DFT results

DFT (PBEsol) run on MgAl₇P₈ in P4̄m2, #115, large pair separation finished: closest separation of the Mg atom pair = 5.578 Å